First-principles data

Task: estimate the r²SCAN result for BeHg3SeTe3 [Amm2, #38] (pressure: 2 GPa).
Answer: longest Be–X distance (X = first-shell neighbor) 2.529 Å and relative volume change -3.882 %

Task: estimate the PBEsol result for Li2BeSiTe4 [P1, #1].
Answer: longest Be–X distance (X = first-shell neighbor) 2.452 Å

Q: What does HSE06 give for the beryllium cadmium zinc selenide BeCdZnSe3 [Imm2, #44] (-2.4% axial strain in the [010] direction)?
A: The longest Be–X distance (X = first-shell neighbor) is 2.295 Å and the average lateral strain is 0.641 %.

Q: What does PBEsol give for the beryllium tin zinc telluride BeSn2ZnTe4 [C2/m, #12] ((001) plane strained biaxially by -3%)?
A: The longest Be–X distance (X = first-shell neighbor) is 2.696 Å and the relative change in the (001) interplanar spacing is 2.805 %.